First-principles data

| Crystal | Symmetry | System | Theory | d(In–P) of the most stretched bond at tensile strain ε = 12.5% [Å] | d(In–P) of the most stretched bond at tensile strain ε = 15% [Å] | d(In–P) of the most stretched bond at tensile strain ε = 16% [Å] | d(In–P) of the most stretched bond at tensile strain ε = 17.5% [Å] | d(In–P) of the most stretched bond at tensile strain ε = 20% [Å] |
|---|---|---|---|---|---|---|---|---|
| InP | P6<sub>3</sub>mc | wurtzite, uniaxial tension along [0001], all other stress components relaxed | r2SCAN meta-GGA | 2.810 | 2.895 | 2.939 | 3.001 | 3.134 |